Simulation summary

r2SCAN+rVV10 run on ZnBe3Te4 (P6_3mc) finished: ΔEf = -0.5 eV per atom
DFT (r2SCAN) run on TaMoS (P4/nmm) finished: ΔEf = -0.4 eV per atom
r2SCAN+U run on BaSrLaFe2O6F (P4/nmm) finished: ΔEf = -2.9 eV per atom
DFT (r2SCAN) run on Gd4GaTe3 (P2/c) finished: ΔEf = -1.4 eV per atom